Computed values

crystal	space group	case	functional	remark	result
reaction Ni(tmeda)Cl2* → Ni(tmeda)Cl* + Cl* on Ni/Si-terminated NiSi(111) precovered with 2.6 N(CH3)2 per nm²	-	1.54 nm² cell, tmeda: tetramethylethylenediamine	harmonic transition-state theory on r2SCAN+rVV10//rev-vdW-DF2	the same calculation in rev-vdW-DF2 missed its lab check on clean surfaces' barriers; the barrier may be too high, as the path starts above the reactants' lowest state; any barrier to entering the layer is left out; may be too fast, as any rise to the separated fragments isn't counted; may be bound too weakly, as this method favours another spin	log10 of the reactive sticking coefficient at 300 °C, neglecting site blocking by the layer -4.0
reaction NiCp(NO)* + H* → Ni(NO)* + CpH* on Ni(111)	-	-	RPBE//rev-vdW-DF2	the path's real top is probably higher; only an estimate, as no saddle converged	activation barrier with respect to the separately adsorbed reactants 1.70 eV
bare monoclinic ZrO₂(1̄11) substrate	-	ordered monolayer of the sulfonic acid C10H5F17O3S (R-SO3H → RSO3* + H*, R = 1H,1H,2H,2H-perfluorodecyl, H* on a surface anion)	rev-vdW-DF2	not checked against measurements; a small difference, which magnifies errors	energy change per molecule added on taking the packing density from 2.25 to 3.38 per nm² (negative if energy is released) -2.7 eV
CH2CCHCCH adsorbed on Al-terminated NiAl(100)	-	-	r2SCAN+rVV10//rev-vdW-DF2	the same calculation in rev-vdW-DF2 missed its lab check	adsorption energy E_ads (negative = bound) -4.85 eV; formation energy relative to CH₄(g) and H₂(g) 5.49 eV
a-InGaZnO (In:Ga:Zn = 3:2:1)	-	In atom (bonded to 6 O at 2.03 to 2.54 Å), pristine, quenched model 7	r2SCAN with semicore states	such values missed their lab check, which had only other elements; a learned potential made the glass; the sign means little, as η is near 1	C_Q(¹¹⁵In) 197 MHz
SiH₃Cl* → SiH₂Cl* + H* on Co/Si-terminated CoSi(100) with 1.9 EtCp/nm² preadsorbed	-	periodic surface cell of 1.56 square nanometres	rev-vdW-DF2	this method missed its lab check on clean surfaces' barriers; the clean surface's value is doubtful; the clean surface's cell may differ in width	difference in gas-referenced transition-state energy between the covered and clean surfaces (covered − clean) 0.06 eV
Ru(0001) with a quarter monolayer of atomic oxygen adsorbed at hcp hollows in a (2×2) arrangement	-	C atom (in C8H20N2Si; bonded to N and 3 C; C-N 1.47 Å, C-C 1.53 Å) of reacted SiH2(NHtBu)2 (split into C8H20N2Si (on O and Ru) and 2 × H (on Ru)), θ = 0.57 nm⁻²	r2SCAN+rVV10	other products may be lower	height h above the top non-H atom of the adsorbate-free slab 3.2 Å
gas-phase dissociative ionization e⁻ + PMe2(tBu) → PMe2 + tBu⁺ + 2 e⁻	-	-	CCSD(T)//ωB97X-D3(BJ)	not checked against measurements	thermochemical threshold at 0 K 9.68 eV
4H-SiC	P6₃mc	substitutional B on the Si site paired with substitutional Cl on the C site, 4H polytype, charge +1, spin 1/2, on the hexagonal site of C and the quasi-cubic site of Si, about C1 symmetry, nucleus: Cl with 3 Si at 2.20 to 2.48 Å and 1 B at 2.36 Å, part of the defect, 2.48 Å from the atom with the most spin	HSE06	the sign means little, as η is near 1	³⁵Cl NQCC 18.9 MHz; quadrupole asymmetry parameter 0.93
Ti substituting for Cu at the Σ5 (210)[001] symmetric tilt grain boundary in fcc Cu	-	one Ti atom per 0.14 nm² of boundary, pulled along its normal at 0 K with the lateral lattice held, 30-site bicrystal 3.6 Å across at its narrowest with boundaries 12 Å apart	r2SCAN	not checked against measurements; usually a few % past an instability	theoretical strength σ_th (maximum normal stress in tension) 18.6 GPa
cubic ordered Ga₀.₇₅Al₀.₂₅P	P4̄3m	substitutional Mg on the Al site, ordered phase of the alloy, optimal growth conditions for incorporation, chemical potentials of -1.25 eV (Mg) and -1.31 eV (Al) relative to their elemental references	r2SCAN with HSE06 band edges + a hydrogenic model with r2SCAN's band mass	not checked against measurements	defect formation energy of the 0 charge state for E_F at the valence band edge 1.62 eV
I-doped wurtzite CdSe (P6₃mc) with 6.25% of the Se sites replaced by I (1.1×10²¹ cm⁻³)	-	periodically repeated neutral impurity, at the pure host's r2SCAN+rVV10 lattice constants, SOC not included	HSE06 on r2SCAN geometries	not checked against measurements	Fermi energy measured from the bottom of the conduction band 1.552 eV